First-principles data

Calculations on substitutional Ru on the Hf site in monoclinic hafnium oxide (P2₁/c) with G0W0@r²SCAN + r²SCAN relaxation energies (remark: less sure for a partly filled d or f shell; the host's gap may be too narrow; not converged with the cell's size; not checked against measurements) yield a (-/2-) thermodynamic transition level above the valence band edge of 4.32 eV.